[rev-vdW-DF2//r²SCAN+rVV10] MoF6 adsorbed on bare Si0.5Ge0.5(100), with buckled dimers (p(2×2)), coverage 0.82 per nm², intact (remark: the same calculation in r2SCAN+rVV10 missed its lab check; partly dissociated, with a bond stretched by over 18%; the gap nearly closes, so it's sensitive to the cell and method; one random arrangement of the alloy): binding energy to the surface (negative if bound) = -1.83 eV
[ωB97M-V//r²SCAN+rVV10] β-Si3N4(0001) with surface group densities of 6.0 nm⁻² (OH) and 6.0 nm⁻² (NH), reaction Ru(PhEt)(Et-chd) → RuC8H12(H)* + C8H10* (addition of the surface's N-H to its Et-chd ligand and its Ru, with what it took from the surface in brackets, in which further bonds part too; Ru(PhEt)(Et-chd) = (1-ethyl-1,4-cyclohexadiene)(ethylbenzene)ruthenium), 1.50 nm² cell (remark: not checked against measurements; other bonds change too; the path runs on past a lower product; the slab has a lower form): adsorbed-product state energy with respect to the isolated reactants = 0.77 eV
[transition-state theory on r²SCAN+rVV10] clean Ru(0001) surface, reaction MoCl5 → MoCl4* + Cl* at a full inhibitor layer of (dimethylamino)trimethylsilane (bound by SiMe3(NMe2) → SiC5H14N* + ½ H2; 1.9 per nm²), less one molecule per cell,, 1.57 nm² cell, gas at 10 Pa (remark: not checked against measurements; with estimated vibrations): activation energy for reaction out of the adsorbed state from the Arrhenius equation at 400 °C = 0.71 eV, base-10 logarithm of the Arrhenius A factor for reaction from the adsorbed precursor state in s⁻¹ at 400 °C = 13.2, log10 of the rate constant from the adsorbed state in s⁻¹ at 400 °C = 7.9, log₁₀ of the forward reaction rate per surface site (s⁻¹) at 400 °C, back reaction ignored = 4.1
[PBE0-D3(BJ) on r²SCAN+rVV10 geometries] amorphous GeO2, reaction Ge-O + H2O → Ge-OH + H-O of one molecule with one Ge-O bond, at one 1.75 Å bond picked as typical, with the attacked Ge bonded to 4 O, and the leaving O to 2 Ge at an angle of 122° to the bond (remark: a learned potential made the glass): calculated electronic gap of the cell at k = 0 before the gas molecule enters = 5.71 eV, calculated Eg(Γ) of the cell in the reactant complex = 5.70 eV
[RPBE + dilute-defect thermodynamics] orthorhombic calcium monosilicide (CaSi) (Cmcm), vacant calcium site (remark: not checked against measurements): low-temperature effective formation energy at exact stoichiometry = 1.24 eV
[HSE06 hybrid DFT] V_O near the SiO2/Si3N4 interface, 1.5 Å into the amorphous SiO2 from interface 1, at a site bonded to 2 Si, Fermi level at the VBM of amorphous Si3N4, against O2 molecules (remark: one site in one model; not converged with the cell's size; not checked against measurements): defect formation energy E_f for q = +2 = 4.82 eV
[RPBE on rescaled rev-vdW-DF2 geometries] Al in place of one Sc atom 4.9 Å below the Al/Sc-terminated Al3Sc(111) surface (remark: the same calculation in rev-vdW-DF2 missed its lab check on pure metals): substitution energy of Al for Sc relative to bulk Al and bulk Sc = 2.46 eV
[r²SCAN+rVV10] w-GaN:Sc with Sc at 41.7% of cation sites, (0001) film at 0% biaxial strain, one quasi-random Ga28Sc20N48 cell: average Born dynamical charge of Ga transverse to the c axis = 2.74 e, mean c-axis Born effective charge of Ga = 2.83 e, average Born dynamical charge of Sc transverse to the c axis = 3.04 e, mean c-axis Born effective charge of Sc = 3.28 e, average Born dynamical charge of N transverse to the c axis = -2.87 e, mean c-axis Born effective charge of N = -3.02 e
[HSE06 on r²SCAN geometries] amorphous InGaZnO4, O atom (neighbours Zn at 1.87 Å (which has 4 O), In at 2.08 Å (5 O), In at 2.16 Å (6 O), Zn at 2.32 Å (4 O); 2.36 Å from the defect) at an O vacancy holding two H (charge +1; as two H on metals; the missing O was bonded to 2 In, 1 Ga and 1 Zn; nearest metals Ga at 2.1 Å, In at 2.2 Å, Zn at 2.3 Å, In at 2.5 Å and Zn at 3.2 Å) (remark: a learned potential made the glass; the structure isn't a minimum in HSE06; this form is never the stable one in HSE06): Fermi contact coupling A_iso of ¹⁷O = -48.0 MHz, oxygen-17 principal hyperfine parameter A of smallest magnitude = -14.0 MHz, intermediate-magnitude principal value of the ¹⁷O hyperfine tensor = -14.0 MHz, principal ¹⁷O HFCC (largest in magnitude) = -116 MHz
[harmonic transition-state theory on optB88-vdW//rev-vdW-DF2] elementary step SiFI2* + * → SiI2* + F* on C54-TiSi2(111) with Si termination (remark: the same calculation in rev-vdW-DF2 missed its lab check on barriers): log10(kf/s⁻¹) at 200 °C = 7.2, log10(kf/s⁻¹) at 300 °C = 8.2, log10(kf/s⁻¹) at 400 °C = 8.9, log10(k_rev/s⁻¹) at 300 °C, per site at unit coverages = 10.1
[harmonic transition-state theory on RPBE//rev-vdW-DF2] dissociation step *CHCH(C)O → *CHCHO + *C on the (211) facet of Rh: log10(kf/s⁻¹) at 200 °C = 9.0, log10(kf/s⁻¹) at 300 °C = 9.8, log10(kf/s⁻¹) at 400 °C = 10.3, log10(k_rev/s⁻¹) at 300 °C, per site at unit coverages = -1.1
[TASK] substitutional B on a threefold-coordinated C site with three Si neighbors near the 4H-SiC/SiO2 interface (polar faces), 0.9 Å into the 4H-SiC from interface 2, the C face, (000-1), of 4H-SiC against SiO2 (remark: one site in one model; shallow levels aren't counted): stable charge state at the VBM of 4H-SiC = 0.00 e, q at EF = E_CBM (4H-SiC) = -1 e
[r²SCAN on r²SCAN+rVV10 geometries] bare, unpassivated (110) InP, O atom (in ClMoO2; bonded to Mo, and to In of the surface; one of 2 alike) of the adsorbed product of the step MoO2Cl2 → MoO2Cl* + Cl*, coverage 0.68 per nm² (remark: the product may have lower forms; less sure, as electrons probably drifted into a level that the hole pulls down): net Bader charge of the core-ionized oxygen atom, core-hole charge included = -0.64 e, number of electrons gained by the adsorbate on core-hole formation from Bader analysis, which overestimates the charge transfer = 0.58
[LAK on r²SCAN geometries] amorphous phase of In-Ga-Zn-O with 1:1:4 cation stoichiometry, O atom (bonded to 1 In, 1 Ga and 1 Zn; 2.80 Å from the defect) at interstitial H (charge -1; as H on metal; nearest metals Zn at 1.6 Å, Zn at 1.7 Å, Zn at 2.9 Å, Ga at 3.2 Å and In at 3.5 Å) (remark: such values missed their lab check; a learned potential made the glass; usually not the lowest form at this charge; includes a lasting rearrangement of the glass): ¹⁷O quadrupolar coupling constant C_Q = 3.54 MHz
[rev-vdW-DF2] the reaction Al(CH3)ClI* → Al(CH3)I* + Cl* on Al-terminated γ-TiAl(110) (remark: this method puts whole depositions too far uphill): ΔE of reaction with adsorbates at infinite separation = 0.16 eV
[HSE06 hybrid DFT] V_O + N near the interface of a-HfO2 on a-InGa3Zn2O8, 0.2 Å into the amorphous HfO2 from interface 1 (remark: one site in one model; the glass itself may hold the carrier; the passivant doesn't stay bonded at the defect; includes a wider rearrangement of the stack; this method missed its lab check): thermodynamic transition level ε(+4/+3) relative to the valence band maximum of amorphous InGa3Zn2O8 = 1.98 eV